DFT results

Crystal & Symmetry & Case & Method & Remark & Result \\
\hline
bulk Ge (Fd-3m) containing Sb_Ge defects at a site fraction of 0.463% (2.0×10²⁰ cm⁻³) & - & non-SOC calculation, ordered array of neutral impurities, host at its undoped r2SCAN lattice constants, conduction band edge defined at L & TASK on r2SCAN geometries & the same calculation in HSE06 missed its lab check; the band edge that is followed isn't the host's outermost in this method & calculated energy gap change due to doping, between the band edges of host character -0.006 eV \\
amorphous InGaZnO4 of low density (5.53 g/cm³) & - & O atom (bonded to 1 In and 2 Ga; 2.79 Å from the defect) at interstitial H (charge -1; as a hydroxyl; nearest metals Zn at 2.5 Å, Ga at 2.6 Å, In at 2.7 Å, Zn at 2.8 Å and Ga at 3.0 Å) & HSE06 on r2SCAN geometries & such values missed their lab check; a learned potential made the glass; the structure isn't a minimum in HSE06; metals trap two of the electrons, and in HSE06 such forms are almost never as stable as charge +1; includes a lasting rearrangement of the glass & electric quadrupole coupling constant C_Q of the O-17 nucleus 6.90 MHz \\
β-Si3N4 (10-10) facet taken from the bare state to a loading of 4.5 adsorbed HCl per nm² & - & lateral cell area of 1.32 nm² & HSE06//r2SCAN+rVV10 & a rebuilt layer, which a real surface needn't reach & valence-band maximum (VBM) of the upper half-slab on the absolute vacuum scale -6.85 eV; lowest empty level of the top half of the slab, measured from vacuum -1.29 eV \\
decomposition of adsorbed CH2C to adsorbed CH2 and adsorbed atomic carbon on the Ru(10-15) surface & - & - & optB88-vdW//rev-vdW-DF2 & not checked against measurements & energy change of the surface reaction, each species adsorbed on its own 0.35 eV \\
gas-phase fragmentation of the SiHBrI⁻ anion to SiBrI⁻ and atomic hydrogen & - & - & ωB97M-V//ωB97X-D3(BJ) & not checked against measurements & dissociation energy (T = 0 K) 3.18 eV \\
amorphous gallium zinc oxide (Ga:Zn = 1:2 in atomic ratio) with interstitial fluorine & - & site of a threefold-coordinated fluoride anion at charge -1, F bound to Ga at 2.01 and 2.11 Å and Zn at 2.28 Å, E_F at the bottom of the conduction band, ½F2 reference & DD-PBE0 & a learned potential made the glass; not checked against measurements; one site in one model & ΔE_f (charge -1) -3.38 eV \\
the gas-phase abstraction Ir(EtCp)(cod) + CH3 → Ir(cyclo[CH2CH2CHCHCH2CHCHCH])(EtCp) + CH4 & - & cod: 1,5-cyclooctadiene & transition-state theory with Eckart tunneling on PBE0-D3(BJ)//ωB97X-D3(BJ) & not checked against measurements & decadic logarithm of the reaction rate constant in cm³ per molecule per second at 100 °C in the high-pressure limit -15.6; decadic logarithm of the reaction rate constant in cm³ per molecule per second at 200 °C in the high-pressure limit -15.1; decadic logarithm of the reaction rate constant in cm³ per molecule per second at 300 °C in the high-pressure limit -14.8; decadic logarithm of the reaction rate constant in cm³ per molecule per second at 400 °C in the high-pressure limit -14.5 \\
cadmium telluride & F-43m & (111) ISF, biaxially compressed by 2% in the plane & HSE06 on r2SCAN geometries & not checked against measurements & fault energy per unit area 7.2 mJ/m² \\
clean (110) surface of NiAl & - & Cl atom (bonded to Si; one of 2 alike) of intact adsorbed SiH2Cl2, adsorbate coverage of 1.08 per nm² & r2SCAN ΔSCF on r2SCAN+rVV10 geometries & its lab check passed, but had no case like this; partly dissociated, with a bond stretched by over 18% & chlorine 2p3/2 electron binding energy below the Fermi level after calibration against a single experimental peak 199.19 eV \\
In-substituted wurtzite GaN (33.3% cation-site substitution) & - & (0001) film, -2% biaxial strain, one Ga32In16N48 SQS, single-domain & r2SCAN+rVV10 & not checked against measurements & stiffness coefficient C11 329 GPa; stiffness coefficient C12 153 GPa; stiffness coefficient C13 109 GPa; stiffness coefficient C33 369 GPa; stiffness coefficient C44 72 GPa \\
Ir(111), with a quarter layer of O in fcc hollows (2×2) & - & surface Ir atom (bonded to H and 9 Ir, and to Si of the adsorbate; 1.1 Å below the adsorbate-free surface's top heavy atom) beside reacted SiH2 (split into SiH (on Ir and O) and H (on Ir)), coverage 0.98 per nm² & PBEsol ΔSCF on r2SCAN+rVV10 geometries & its lab check passed, but had no case like this; other products may be lower & iridium 4f7/2 electron binding energy below the Fermi level after calibration against a single experimental peak 60.59 eV; Ir 4f7/2 binding energy shift relative to the substrate peak -0.22 eV \\
gaseous MoCp2(NH2)2⁺ & - & doublet, rearranged, cation of: diamidobis(cyclopentadienyl)molybdenum & ωB97X-D3(BJ) & - & zero-point vibrational energy 6.213 eV \\